Computed values

formula & symmetry & system & functional & remark & highest Γ-point phonon frequency [cm⁻¹] \\
\hline
TiGeSi$_{2}$O$_{8}$ & Immm & - & r²SCAN & without LO-TO splitting & 909 \\
BaSrCa2Sb2O & I4mm & -1.2% biaxial strain in the (001) plane & PBEsol & without LO-TO splitting & 294 \\
ZrNi$_{2}$Si$_{2}$ & I4/mmm & +1.2% biaxial strain in the (001) plane & SevenNet-l3i5 (machine-learned potential) & without LO-TO splitting & 480 \\
Pd$_{2}$In$_{3}$ & P$\bar{3}$m1 & -0.8% biaxial strain in the (0001) plane & PET-OMat-S (machine-learned potential) & without LO-TO splitting & 165 \\
L10 VPt & - & +4.5% biaxial strain in the (100) plane & HSE06 & without LO-TO splitting & 180 \\
alpha-SnSe & - & - & rVV10 & without LO-TO splitting & 173 \\
Sr$_{2}$ZnTe$_{2}$F$_{2}$ & P$\bar{4}$m2 & - & r²SCAN & without LO-TO splitting & 279 \\
CaScCuTe$_{3}$ & Cmcm & - & PBEsol & without LO-TO splitting & 231 \\
YHfSbO$_{6}$ & P312 & - & SevenNet-0+D3(BJ) (machine-learned potential) & without LO-TO splitting & 648 \\
W8Al3B & P422 & - & r²SCAN & without LO-TO splitting & 578 \\
WPt$_{2}$S$_{6}$ & C2/m & - & r²SCAN+rVV10 & without LO-TO splitting & 355 \\
VMn$_{3}$Sn$_{2}$C$_{2}$ & P3m1 & - & r²SCAN & without LO-TO splitting & 616 \\